DFT results

According to LAK on r2SCAN geometries, an O atom (bonded to 2 In and 1 Ga; 3.28 Å from the defect) at an O vacancy (charge +2; the missing O was bonded to 2 In, 1 Ga and 1 Zn; nearest metals In at 2.3 Å, Zn at 2.5 Å, In at 3.0 Å, Ga at 3.3 Å and Ga at 3.4 Å) in melt-quenched amorphous InGaZnO4 (quench rate 270 K/ps) (remark: such values missed their lab check; a learned potential made the glass; includes a lasting rearrangement of the glass) has a NQCC C_Q for ¹⁷O of 5.22 MHz.